Computed values

tetragonal Sc5SbTe4 [I4/m], neutral C interstitial (C_i), 30-atom simulation cell, with respect to the elemental phases by SCAN+rVV10 (remark: doubtful: it includes the strain energy of another functional's geometry) => energy of formation 1.54 eV
PdGeSe4, neutral missing Pd atom (V_Pd) in a sheet, 36-atom simulation cell, with respect to the elemental phases by DFT (LDA) (remark: doubtful: it includes the strain energy of another functional's geometry) => energy of formation 4.43 eV
tetragonal Ga5Cu [I4/mcm], neutral Cu interstitial (Cu_i), 24-atom supercell, Cu-rich conditions by WC (remark: doubtful: it includes the strain energy of another functional's geometry) => energy of formation 0.60 eV
rhombohedral PtBi2NiO6 [R3], neutral missing O atom (V_O) (2-fold site), 30-atom simulation cell, with respect to the elemental phases by DFT-HSE06 => energy of formation 2.23 eV
trigonal Cd6STe5 [P3m1], neutral missing Cd atom (V_Cd) (site 4 of 6), 36-atom simulation cell, with respect to the elemental phases by DFT-PBEsol => energy of formation 2.34 eV
tetragonal NiNbSi2 [P4/nmm], neutral missing Si atom (V_Si) (4-fold site), 32-atom simulation cell, with respect to the elemental phases by DFT-PBEsol => energy of formation 3.15 eV
trigonal Hf6CN [P-31c], neutral H interstitial (H_i), 32-atom simulation cell, with respect to the elemental phases by rSCAN (remark: doubtful: it includes the strain energy of another functional's geometry) => energy of formation -0.77 eV
cubic ordered Zr0.5Ti0.5Zn2 [F-43m], neutral Ti-on-Zr antisite (Ti_Zr), 24-atom simulation cell, with respect to the elemental phases by optB88-vdW (remark: doubtful: it includes the strain energy of another functional's geometry) => energy of formation 0.35 eV
orthorhombic Ni4V3Si4 [Immm], neutral missing Ni atom (Va_Ni), 33-atom simulation cell, with respect to the elemental phases by DFT-PBEsol => energy of formation 1.41 eV
monoclinic NiTiSi4 [C2/m], neutral Si-on-Ni antisite (Si_Ni), 36-atom simulation cell, with respect to the elemental phases by DFT (LDA) (remark: doubtful: it includes the strain energy of another functional's geometry) => energy of formation 3.02 eV
TiRuSi [Pnma], neutral Ti vacancy, 24-atom cell, from the pure elements by PET-OMat-S (machine-learned potential) => energy of formation 3.76 eV
monoclinic ordered Cd0.5Zn0.5O [Cm], neutral missing O atom (V_O) (site 7 of 8), 32-atom simulation cell, with respect to the elemental phases by DFT-HSE06 (remark: doubtful: it includes the strain energy of another functional's geometry) => energy of formation 2.28 eV
tetragonal Pd9TiMg2 [P4/mmm], neutral Ti-on-Pd antisite (Ti_Pd) (site 1 of 4), 48-atom simulation cell, with respect to the elemental phases by PET-OMAD-S (machine-learned potential) => energy of formation -0.66 eV
monoclinic Zn2CdSe2Te [Cm], neutral missing Se atom (V_Se) (next to 1 Cd and 3 Zn), 36-atom simulation cell, with respect to the elemental phases by optB86b-vdW (remark: doubtful: it includes the strain energy of another functional's geometry) => energy of formation 2.89 eV
trigonal Zr6GeSb2 [P31m], neutral missing Sb atom (V_Sb), 27-atom simulation cell, with respect to the elemental phases by vdW-DF-C09 (remark: doubtful: it includes the strain energy of another functional's geometry) => energy of formation 4.49 eV
D019 YMg3, neutral H interstitial (H_i), 24-atom supercell, Y-rich conditions by DFT-PBEsol => energy of formation -0.62 eV
cubic SnNiRhHf [F-43m], neutral Rh-on-Hf antisite (Rh_Hf), 32-atom simulation cell, with respect to the elemental phases by DFT-PBEsol => energy of formation 2.01 eV
triclinic Sn3Au5In6Ag [P1], neutral Au-on-In antisite (Au_In) (site 5 of 6), 30-atom simulation cell, with respect to the elemental phases by DFT-r2SCAN => energy of formation 0.63 eV
ZnTiN2 [I-42d], neutral Ti vacancy, 40-atom cell, from the pure elements by DFT-PBEsol => energy of formation 11.61 eV
tetragonal YCaSe2F [P4/nmm], neutral missing F atom (V_F), 30-atom simulation cell, with respect to the elemental phases by DFT-PBEsol => energy of formation 4.33 eV
monoclinic MoTiZr3C5 [Cm], neutral O interstitial (O_i), 30-atom simulation cell, with respect to the elemental phases by DFT-HSE06 (remark: doubtful: it includes the strain energy of another functional's geometry) => energy of formation 0.88 eV
orthorhombic AuRh2Sc5 [Fmmm], neutral Sc-on-Rh antisite (Sc_Rh), 32-atom simulation cell, with respect to the elemental phases by r²SCAN+SOC (remark: doubtful: it includes the strain energy of another functional's geometry) => energy of formation 3.67 eV
tetragonal Sc2Ca2Sb2P [I4/mmm], neutral missing Sc atom (V_Sc), 35-atom simulation cell, with respect to the elemental phases by MACE-MPA-0 (machine-learned potential) => energy of formation 1.39 eV
Ga2Al3PAs4 [Imm2], neutral Ga vacancy (next to 4 As), 30-atom cell, from the pure elements by DFT-HSE06 (remark: doubtful: it includes the strain energy of another functional's geometry) => energy of formation 4.75 eV
hexagonal IrBa [P63/mmc], neutral missing Ir atom (V_Ir), 32-atom supercell, Ba-rich conditions by PET-OMat-S (machine-learned potential) => energy of formation 1.35 eV
tetragonal Pd12MnSb3 [P4/mmm], neutral missing Pd atom (V_Pd) (site 4 of 5), 32-atom simulation cell, with respect to the elemental phases by DFT-PBEsol => energy of formation 1.40 eV
tetragonal Al6Ni5Pt [P4/mmm], neutral missing Al atom (V_Al) (site 2 of 3), 48-atom simulation cell, with respect to the elemental phases by DFT-HSE06 (remark: doubtful: it includes the strain energy of another functional's geometry) => energy of formation 1.95 eV
orthorhombic AlSr2BaO [Pmmm], neutral missing Sr atom (V_Sr), 30-atom simulation cell, with respect to the elemental phases by r²SCAN+rVV10 => energy of formation 1.37 eV
rhombohedral Fe3Mg2P [R-3m], neutral Mg-on-Fe antisite (Mg_Fe), 24-atom simulation cell, with respect to the elemental phases by DFT (LDA) (remark: not the ground state; doubtful: it includes the strain energy of another functional's geometry) => energy of formation 0.44 eV
orthorhombic AlV3 [Cmmm], neutral missing vanadium atom (Va_V) (next to 14 V), 36-atom supercell, Al-rich conditions by DFT-HSE06 (remark: doubtful: it includes the strain energy of another functional's geometry) => energy of formation 2.95 eV
rhombohedral InAg2Au2 [R3m], neutral missing Ag atom (V_Ag) (next to 9 Ag and 3 In), 35-atom simulation cell, with respect to the elemental phases by r²SCAN+D3(BJ)-ATM => energy of formation 0.71 eV
BaPt2Ga2 [P4/nmm], neutral Ga vacancy (5-fold site), 30-atom cell, from the pure elements by DFT-r2SCAN => energy of formation 1.66 eV